First-principles data

* Pd$_{6}$GeSi$_{2}$ [P3], neutral V$_{\mathrm{Si}}$ (site 2 of 2), 27-atom cell, from the pure elements: DFT (PBE) formation energy 2.6 eV